compound & symmetry & system & method & remark & result \\
\hline
AuCu5Sn6 & R-3 & (11-20) surface plane, film 10.8 angstroms in thickness & r2SCAN+D3(BJ)-ATM+SOC & - & density of states within about 0.2 eV of the Fermi level 0.411 states/eV per atom \\
Pd3In & P6_3/mmc & (0001) surface plane, film 11.3 angstroms in thickness & r2SCAN+rVV10 & doubtful & density of states within about 0.2 eV of the Fermi level 0.692 states/eV per atom \\
Ba2CuN2 & I4/mmm & (1 0 0) surface plane, film 6.0 angstroms in thickness & HSE12s & - & density of states within about 0.2 eV of the Fermi level 0.416 states/eV per atom \\
Rh3Sn & Pm-3m & (111) surface, 6.8 Å film & r2SCAN & - & density of states within about 0.2 eV of the Fermi level 0.839 states/eV per atom \\
WMo2O6 & P4_2/mnm & (1 0 0) surface plane, film 4.9 angstroms in thickness & HSE03 & - & density of states within about 0.2 eV of the Fermi level 0.452 states/eV per atom \\
SrLaCo & Cmcm & (1 0 0) surface plane, film 7.8 angstroms in thickness & PBEsol & - & density of states within about 0.2 eV of the Fermi level 1.111 states/eV per atom; spin polarisation near the Fermi level 4.33 %; largest spin moment on one atom 0.533 μB \\
RuPdO4 & - & (010) film, about 10 Å thick ({110} on the underlying tetragonal axes), with S for the outermost O & r2SCAN & - & density of states within about 0.2 eV of the Fermi level 0.798 states/eV per atom \\
SnC & R-3m & (11-20) surface, 5.3 Å film & r2SCAN+rVV10 & - & density of states within about 0.2 eV of the Fermi level 0.341 states/eV per atom \\
CuInSn & R-3m & (11-20) surface plane, film 6.7 angstroms in thickness & HSE06 & - & density of states within about 0.2 eV of the Fermi level 0.399 states/eV per atom \\
YbZnSn & P6_3mc & (10-10) surface plane, film 15.9 angstroms in thickness & PBEsol & doubtful & density of states within about 0.2 eV of the Fermi level 2.920 states/eV per atom \\
Mg2Ir2Al & Immm & (0 1 0) surface plane, film 8.3 angstroms in thickness & WC & - & density of states within about 0.2 eV of the Fermi level 0.902 states/eV per atom \\
BaAgZn2 & R3m & - & MGGAC & - & density of states within about 0.2 eV of the Fermi level 0.578 states/eV per atom; mean Fermi velocity 5.517 10⁵ m/s \\
Ba2Rh & P-3m1 & - & HSE06 & - & density of states within about 0.2 eV of the Fermi level 0.569 states/eV per atom; mean Fermi velocity 5.188 10⁵ m/s \\
FePtPdNi & I-4m2 & (1 0 0) surface plane, film 5.7 angstroms in thickness & r2SCAN & - & density of states within about 0.2 eV of the Fermi level 0.873 states/eV per atom; largest spin moment on one atom 3.443 μB \\
Hf2ZrC3 & I4/mmm & (100) surface, 9.8 Å film & PBEsol & - & density of states within about 0.2 eV of the Fermi level 0.329 states/eV per atom \\
Sn4S5 & I4/m & (0 0 1) surface plane, film 5.5 angstroms in thickness & r2SCAN & - & density of states within about 0.2 eV of the Fermi level 0.394 states/eV per atom \\
Zr6In2N & Fm-3m & (1 1 1) surface plane, film 10.3 angstroms in thickness & PBEsol & - & density of states within about 0.2 eV of the Fermi level 1.402 states/eV per atom \\
Ba4InO & I4_1/a & (0 0 1) surface plane, film 4.5 angstroms in thickness & vdW-DF & - & density of states within about 0.2 eV of the Fermi level 1.124 states/eV per atom \\
Sc3PtGa2Al3 & P-62m & (10-10) surface plane, film 17.3 angstroms in thickness & HSE06 & - & density of states within about 0.2 eV of the Fermi level 0.330 states/eV per atom \\
Rh5CoAl4 & - & (110) film, t ≈ 8 Å, outermost Al atoms replaced with Ni & HSE06 & - & density of states within about 0.2 eV of the Fermi level 0.257 states/eV per atom; spin polarisation near the Fermi level -42.58 %; largest spin moment on one atom 2.500 μB \\
Pd4AuSn & C2/m & (1 0 0) surface plane, film 4.2 angstroms in thickness & PBEsol & - & density of states within about 0.2 eV of the Fermi level 0.776 states/eV per atom \\
Sr6InAl & I4/mmm & (1 0 0) surface plane, film 11.4 angstroms in thickness & HSE06 & - & density of states within about 0.2 eV of the Fermi level 0.744 states/eV per atom \\
La2YSc & R3m & (11-20) surface plane, film 7.0 angstroms in thickness & HSE06 & - & density of states within about 0.2 eV of the Fermi level 1.218 states/eV per atom \\
InTeS2 & R-3m & (10-10) surface, 6.5 Å film & WC & doubtful & density of states within about 0.2 eV of the Fermi level 0.287 states/eV per atom \\
CaTi2N3 & Immm & (010) surface, 6.2 Å film & r2SCAN & - & density of states within about 0.2 eV of the Fermi level 0.316 states/eV per atom \\
Ca3PtAl3Sn2 & P-62m & (10-10) surface plane, film 12.5 angstroms in thickness & HISS+SOC & - & density of states within about 0.2 eV of the Fermi level 0.341 states/eV per atom \\
YFePdSi2 & I-4m2 & (1 0 0) surface plane, film 7.9 angstroms in thickness & HISS & - & density of states within about 0.2 eV of the Fermi level 0.313 states/eV per atom; spin polarisation near the Fermi level 27.18 %; largest spin moment on one atom 2.592 μB \\
Ag3Al4 & R-3m & - & r2SCAN & - & density of states within about 0.2 eV of the Fermi level 0.318 states/eV per atom \\
IrPtSi & F-43m & (1 1 0) surface plane, film 9.9 angstroms in thickness & vdW-DF & - & density of states within about 0.2 eV of the Fermi level 0.444 states/eV per atom \\
Hf2TiC2 & C2/m & (0 0 1) surface plane, film 17.6 angstroms in thickness & HSE06 & - & density of states within about 0.2 eV of the Fermi level 0.306 states/eV per atom \\
Mg2Sc6O & Fm-3m & (111) surface, 5.2 Å film & r2SCAN & - & density of states within about 0.2 eV of the Fermi level 1.622 states/eV per atom \\
Ti3Ru & Fm-3m & (110) surface, 4.4 Å film & BEEF-vdW & - & density of states within about 0.2 eV of the Fermi level 1.483 states/eV per atom; spin polarisation near the Fermi level 12.39 %; largest spin moment on one atom 0.934 μB \\